First-principles data

| formula | space group | case | functional | remark | result |
|---|---|---|---|---|---|
| low-density a-InGaZnO4 (ρ = 5.24 g/cm³) | - | O atom (of those within 4 Å) whose 1s level changes most at an O vacancy (charge +2) | LAK on r²SCAN geometries | such values missed their lab check; a learned potential made the glass; some sites aren't minima in HSE06; most sites include a lasting rearrangement of the glass | average absolute ¹⁷O quadrupole coupling constant C_Q for the 3 sites where O is bonded to 2 In and 1 Zn 4.00 MHz; average absolute ¹⁷O quadrupole coupling constant C_Q for the 3 sites where O is bonded to 2 In and 2 Zn 2.61 MHz; size of the quadrupole coupling C_Q of ¹⁷O (mean over the 5 sites where it's bonded to 1 In, 1 Ga and 1 Zn) 5.51 MHz |
| amorphous indium-gallium oxide (1:1 In:Ga) | - | Ga atom (bonded to 4 O; 3.04 Å from the defect) at interstitial H (charge +1; as a hydroxyl; nearest metals In at 2.6 Å, Ga at 2.8 Å, In at 2.8 Å, Ga at 3.0 Å and Ga at 3.0 Å) | r²SCAN | such values missed their lab check; a learned potential made the glass | NQCC C_Q for Ga-71 18.4 MHz; electric-field-gradient (EFG) asymmetry η 0.13 |
| hcp Ru(0001)/TiN(001)/hcp Ru(0001) sandwich with 2 atomic layers of rock-salt TiN | - | stack listed bottom to top, 16:11:16 surface unit cells, maximum strain 2.1%, twist between close-packed rows of successive crystals 4° then 4° | LAK + Landauer transport | the same calculation in r2SCAN missed its lab check on sharp joins of pure metals; an idealized interface | Sharvin-corrected specific resistance 1.84 fΩ m²; average electron reflection coefficient 75.7 %; Landauer G/A 0.4124 ×10¹⁵ S/m² |
| the gas-phase dissociative electron attachment e⁻ + PS2 → PS⁻ + S | - | - | CCSD(T)//ωB97X-D3(BJ) | not checked against measurements | thermochemical threshold at 0 K 1.57 eV |
| 8-formula-unit anatase TiO2 cell containing 1 Sb_Ti and 1 N_O | - | lowest-energy arrangement identified, unstressed, Cm, a ≤ b in the ideal anatase setting | r²SCAN+rVV10 | not checked against measurements | unit-cell edge length a 3.790 Å; cell length b 3.805 Å; c-axis length 9.658 Å; volume per formula unit 34.83 Å^3 |
| SrIn4 | #139 | r2SCAN-optimized geometry | GGA-PBEsol | - | Sharvin conductance per unit area through the (001) plane 0.179 ×10¹⁵ S/m²; Sharvin conductance per unit area through the (100) plane 0.321 ×10¹⁵ S/m²; Sharvin conductance per unit area through the (110) plane 0.312 ×10¹⁵ S/m²; Sharvin conductance per unit area through the (101) plane 0.306 ×10¹⁵ S/m²; Sharvin conductance per unit area through the (111) plane 0.303 ×10¹⁵ S/m² |
| methylated a-SiO2 slab modeling SiOCH, bearing 2.8 Si-CH3 groups and 1.4 OH groups per nm² | - | reaction O-H* + HBpin → O-B(pin)* + H2 (HBpin = pinacolborane), slab cell with a surface area of 1.45 nm² | HSE06-D3(BJ)//r²SCAN+rVV10 | r2SCAN+rVV10 missed its lab check on barriers; one patch of a glass that a learned potential made; the slab may have a lower form | activation barrier from the adsorbed state 1.74 eV; transition-state energy relative to the separated reactants 0.93 eV |
| vacancy-compensated Sb-doped Pca2₁ Hf0.5Zr0.5O2, Sb on 18.8% of cation sites and vacancies on 4.69% of O sites | - | zero external stress, random alloy modelled by one Hf13Zr13Sb6O61 SQS | r²SCAN | - | mean static dielectric constant at fixed strain 26.0; clamped static relative permittivity along a (long axis) 23.3; ε22^S (static) 27.3; static dielectric constant along the polar c axis at fixed strain 27.6 |
| zirconium-doped wurtzite Al0.75Sc0.25N (6.25% of the cation sites) with 2.08% compensating cation vacancies | - | (0001) film, +1% biaxial strain, one Al32Sc12Zr3N48 SQS | GGA-PBEsol | the same calculation in r2SCAN+rVV10 missed its lab check | electromechanical coupling coefficient k_t² 28.8 % |
| free-standing (100) slab of polar orthorhombic (Pca21) Hf0.5Zr0.5O2 with 7 cation layers | - | bare faces, alternately stacked Hf and Zr planes, polar direction parallel to c | r²SCAN on r²SCAN+rVV10 geometries | not checked against measurements | surface energy (mean of both faces) 1.6 J m-2; relative energy with the bulk monoclinic (P21/c) phase set to zero 419.4 meV per cation; relative energy of the parent bulk polymorph, referenced to bulk monoclinic P21/c 54.6 meV per cation; vacuum level (VL) offset of the +P face with respect to the −P face -0.24 eV |
| amorphous Ga2O3 | - | O atom (bonded to 3 Ga; 3.98 Å from the defect) at an O vacancy holding one H (charge -1; as H on metal; the missing O was bonded to 3 Ga; nearest metals Ga at 1.7 Å, Ga at 1.9 Å, Ga at 2.2 Å, Ga at 2.7 Å and Ga at 3.2 Å) | LAK on r²SCAN geometries | such values missed their lab check; a learned potential made the glass; metals trap two of the electrons, and in HSE06 such forms are almost never as stable as charge +1 | nuclear quadrupole coupling constant C_Q of ¹⁷O 4.17 MHz |
| HNEtMe adsorbed on bare Ru(0001) | - | coverage 0.99 × 10¹⁴ cm⁻², molecular state | rev-vdW-DF2 | the same calculation in r2SCAN+rVV10 missed its lab check | E_slab+ads − E_slab − E_ads,free -1.42 eV |
| otherwise clean Si(001)-2×1 | - | reaction F* + H* → HF(g) (recombinative desorption) at the two atoms of one dimer (Si-F and Ge-H), lateral cell size 2.36 nm² | HSE06-D3(BJ)//r²SCAN+rVV10 | r2SCAN+rVV10 missed its lab check on barriers | activation energy 2.39 eV; E(TS) − E(adsorbed products) 0.16 eV; overall energy barrier including desorption (largest rise from any state to a subsequent one) 2.46 eV |
| an isolated pair of neutral K and Ca atoms | - | lowest electronic state found, relative to the separate atoms | scalar-relativistic ωB97M-V | not checked against measurements | V(r = 0.5 Å) 865.6 eV; V(r = 0.6 Å) 529.1 eV; V(r = 0.7 Å) 340.3 eV; V(r = 0.8 Å) 215.5 eV; V(r = 0.9 Å) 138.7 eV; V(r = 1 Å) 94.90 eV |
| SiO2/4H-SiC (polar faces) | - | model's 11 Si atoms bonded to three C and one O in the 4H-SiC in a stack | PBEsol on HSE06 geometries | atoms' shifts narrowly missed their lab check; one small model of the interface; the frozen core made Si's shifts 12% too large in test molecules | mean initial-state Si 2p binding-energy shift (relative to the mean line inside the 4H-SiC) 0.24 eV; lowest initial-state Si 2p binding-energy shift (relative to the mean line inside the 4H-SiC) -0.08 eV; highest initial-state Si 2p binding-energy shift (relative to the mean line inside the 4H-SiC) 0.52 eV |
| vacancy-compensated La-doped Pca2₁ Hf0.5Zr0.5O2, La on 6.25% of cation sites and vacancies on 1.56% of O sites | - | epitaxially strained to the (111) plane of the polar phase at +2% biaxial strain, in its own lowest-energy orientation, single Hf15Zr15La2O63 SQS | r²SCAN | not checked against measurements | smallest of the three pseudocubic lattice parameters 5.123 Å; intermediate edge length of the pseudocubic cell 5.155 Å; longest edge of the pseudocubic cell 5.342 Å |
| perovskite-type BaTiO3 | - | commensurate (001) film on SrRuO3, space group P4mm, indexed on the pseudocubic cell with a ≤ b | r²SCAN+rVV10 | not checked against measurements | average polar displacement of Ti along a 0.000 Å; avg. Ti polar shift ∥ b 0.000 Å; mean polar displacement Δ_Ti along c 0.209 Å |
| Pt(001)/P4mm-BaTiO3(001)/Pt(001) junction in short circuit | - | 17 cation layers, BaO-terminated, -2% biaxial strain, fcc Pt strained to match the film, abrupt interfaces, single domain | LDA on r²SCAN+rVV10 geometries | not checked against measurements; a band edge may be pinned at the Fermi level | Ez in the film (+z along the out-of-plane polarization) 1.1 MV/cm |
| Cu substituting for one Si atom at a depth of 4.1 Å in Si-terminated NbSi2(10-12) | - | - | rev-vdW-DF2 | this method missed its lab check on pure metals | E_sub (Cu replacing Si, solid Cu and Si as references) 1.50 eV |
| polar orthorhombic (Pca21) ZrO2 with Sr on 6.25% of the cation sites and Mo on 6.25% of the cation sites | - | stress-free, one quasi-random Zr28Sr2Mo2O64 cell | LDA | not checked against measurements | unit-cell edge length a 5.223 Å; b-axis length 5.044 Å; unit-cell parameter c 5.062 Å |
| a-Al2O3 (7.2 OH/nm²) | - | band of the O-H stretch of OH bonded to two Al (the highest in wavenumber of 3 such; one mode per cell), A_cell = 1.1 nm² | rev-vdW-DF2 | one small patch, and a learned potential made the glass | mean bond length ⟨r⟩ of the stretching bonds 0.968 Å |
| potassium–thallium neutral-atom pair in isolation | - | pair energy minus the sum of the isolated-atom energies, lowest state found | scalar-relativistic ωB97M-V | not checked against measurements | V(r = 0.7 Å) 719.5 eV; V(r = 0.8 Å) 435.6 eV; V(r = 0.9 Å) 274.4 eV |
| F substituting for one Si atom at a depth of 0.4 Å in Si-terminated TaSi2(10-12) | - | structural relaxation displaces fluorine from the site | BEEF-vdW on rescaled rev-vdW-DF2 geometries | the same calculation in rev-vdW-DF2 missed its lab check on pure metals | ΔE for host + HF(g) → host with F replacing one Si + ½ H2(g) + Si(s) -0.75 eV; energy of the impurity at this site relative to the same kind of site 4.2 Å deep (negative means more stable here) -3.93 eV |
| layered hexagonal Al0.75Sc0.25N alloyed with Y (8.33% of the cation sublattice), flat layers imposed | - | pinned to the wurtzite polymorph's (0001) surface mesh, biaxial in-plane strain of -2%, cation disorder from a single Al32Sc12Y4N48 SQS | HSE06 on r²SCAN+rVV10 geometries | not checked against measurements | energy relative to the wurtzite film 412.4 meV per formula unit |
| wurtzite AlN doped with 20.8% B on the cation sites | - | zero stress, single Al38B10N48 SQS, monodomain state | LDA | not checked against measurements | elastic constant C11 440 GPa; elastic constant C12 155 GPa; elastic constant C13 126 GPa; elastic constant C33 410 GPa; elastic constant C44 131 GPa |
| Ir–I bond scission on electron attachment to gas-phase IrI giving Ir⁻ and neutral I | - | - | CCSD(T)//ωB97X-D3(BJ) | not checked against measurements | thermochemical threshold at 0 K 0.91 eV |
| CH2C(CH)NC(CH3)NC(CH2)CH2 adsorbed on Ni-terminated δ-Ni2Si(100) (axes b < a < c) | - | - | rev-vdW-DF2 | - | Bader net charge Q_ads -1.33 e; work function shift on adsorption at 1 adsorbate per 1.57 nm² -0.79 eV; harmonic ν_max of the adsorbate 3128 1/cm |
| one antimony atom on an unsupported 1H-MoTe2 monolayer with a pair of tellurium vacancies stacked directly above one another in the two faces | - | - | r²SCAN+rVV10 | not checked against measurements; leaving the opening costs more | cross-layer diffusion barrier starting at the landing site 0.24 eV |
| Mo2C | #60 | migration of the tungsten interstitial, b > c > a | PBEsol on r²SCAN geometries | not checked against measurements; a lower path may be missing | Em in the (001) plane 1.11 eV; migration energy for three-dimensional diffusion 1.14 eV; formation energy of the highest transition state for W migration, referenced to bulk W 7.12 eV; Em for the direct interstitial mechanism, solute never residing on a host site 0.83 eV |
| bare W(110) versus amorphous SiO2 with 4.1 OH per nm² | - | initial uptake of bis(cyclopentadienyl)dimethylhafnium after the inhibitor 3-hexyne (100 Pa; a layer with a one-molecule gap in each cell wherever it stays), precursor at 10 Pa | transition-state theory on rev-vdW-DF2//r²SCAN+rVV10 (no better than guessing on published processes) | this method missed its lab check on sticking probabilities; first steps on ideal surfaces, not a film's selectivity; one patch of a glass that a learned potential made; the slab has a lower form; this approach missed its lab check on selectivity; uptake on W(110) is rough | log10 of the W(110)/SiO2 uptake rate ratio at 150 °C -31.4; log10 of the W(110)/SiO2 uptake rate ratio at 250 °C -27.3 |
| bare Si(001) slab with the (2×1) reconstruction | - | band of the Si-Si stretch of SiH2 bonded to Si (one mode per cell) at the reacting site after the step Si2H6(g) → Si2H5* + H* (at the two atoms of one dimer (bare Si and bare Ge)), A_cell = 2.4 nm² | GGA-PBEsol | the product may have lower forms | mean bond length ⟨r⟩ of the stretching bonds 2.346 Å |
| clean (001) face of TiSi2 in the C54 structure | - | surface Si atom (bonded to 2 Si and 3 Ti, and to N of the adsorbate; 0.1 Å above the adsorbate-free surface's top heavy atom) beside intact adsorbed NH2, at a coverage of 0.64/nm² | r²SCAN ΔSCF on r²SCAN+rVV10 geometries | its lab check passed, but had no case like this; the thin slab distorts; the surface is metastable, as it has a lower form | Si 2p3/2 XPS peak position on a Fermi-referenced binding-energy scale calibrated with one measured line 99.75 eV; EB(Si 2p3/2) − EB(substrate Si 2p3/2) 0.78 eV; Si 2p3/2 BE shift from the substrate line (initial-state part only) 0.75 eV; final-state relaxation term in BE(Si 2p3/2) − BE(substrate Si 2p3/2) 0.03 eV |